DFT results

formula, space group, case, theory, remark, result
MoP, P-6m2, "La diffusion by exchange with a vacancy, substituting for Mo, as a complex with a vacant Mo site", PBEsol on r2SCAN geometries, not checked against measurements; a structure wasn't relaxed in its final electronic state; a saddle isn't fully relaxed; an upper bound; activation energies built on it missed their lab check, "E_m in the (001) plane 4.14 eV; upper-bound activation energy for migration in three dimensions 5.74 eV; maximum saddle-point energy of the dopant-moving jumps, with the lowest dopant–vacancy pair as zero 1.27 eV"
V2AlC, P6_3/mmc, "Ag diffusion by exchange with a vacancy, substituting for Al, as a complex with a vacant Al site", PBEsol on r2SCAN geometries, not checked against measurements; activation energies built on it missed their lab check, "E_m in the (001) plane 0.77 eV; maximum saddle-point energy of the dopant-moving jumps, with the lowest dopant–vacancy pair as zero 0.76 eV"
diffusion of the Ni vacancy along the coincidence interface of NiAl(110) with N-terminated wurtzite AlN(000-1), -, "surface cell ratio 8:11, misorientation 12.4°, ε1 = 3.7% and ε2 = -2.7% in AlN", RPBE, the same calculation in r2SCAN missed its lab check; an idealized interface, "migration barrier E_m, [001] direction 2.19 eV; migration barrier E_m, [1-10] direction 2.19 eV; lowest-direction migration energy relative to bulk -0.19 eV; migration barrier in the easiest direction minus the bulk's, plus the segregation energy -1.36 eV"
TiB2, P6/mmm, Rh hopping between interstitial positions, PBEsol on r2SCAN geometries, not checked against measurements, "E_m in the (001) plane 0.83 eV; activation energy for migration in three dimensions 2.23 eV; ΔE (true interstitial − most stable form, on a host atom's site) 0.50 eV; migration barrier for purely interstitial diffusion, without occupying a host lattice site 0.33 eV"